Computed values

aqueous [Sn(C10H12N2O8)]²⁻, roughly trigonal prismatic, singlet, ligand bound by 2 amine N and 4 carboxyl O; ligand, in any protonation state: ethylenediaminetetraacetate
functional: B3LYP-D4/C-PCM with no outer waters
shortest Sn–O bond distance to the ligand's carboxyl O: 2.434 Å
longest Sn–O(carboxyl) bond length: 2.626 Å
length of the bond between Sn and the amine N of the ligand: 2.492 Å